Calculated properties

r2SCAN (on a learned potential's structures, which DFT didn't relax again where its forces were small, with any size correction from that potential's own relaxations) gives Ba3Si2O7 in P21/c (ion: Cu, by: interstitial, directions: 1) a copper interstitial migration energy along the most favorable pathway of 1.18 eV.

r²SCAN gives monoclinic tantalum niobium carbide (Ta5NbC6) in #12 a bulk modulus of 335 GPa.

r²SCAN predicts that orthorhombic Rh-Pt-Ga compound RhPt4Ga2 (110) in #72 has a non-dissociative H2O adsorption energy with the r2SCAN functional of -0.51 eV.

r²SCAN predicts that trigonal manganese carbide (Mn2C) in #162 has a calculated bandgap of 0.0 eV.

r2SCAN+rVV10 gives the (11-23) surface of Sb(N3)3 in R-3 a surface energy of 0.2 J m-2.

r²SCAN predicts that tetragonal Hf2GaAsSeS (001) in #115 (remark: on (001), nearest to Hf and Se) has a H2 dissociation barrier starting from the gas-phase molecule at the r2SCAN level of 1.88 eV, an E_TS(H2 dissociation, r²SCAN) of 1.88 eV and a H2 dissociated-state energy with the fragments next to each other (r2SCAN meta-GGA) of 1.60 eV.

r²SCAN gives trigonal potassium niobium oxide (KNb8O14) in #164 a bulk modulus of 211 GPa.

r²SCAN gives cubic calcium uranium oxide (CaUO4) in #227 a magnetic moment per atom of 0.0 Bohr magnetons per atom.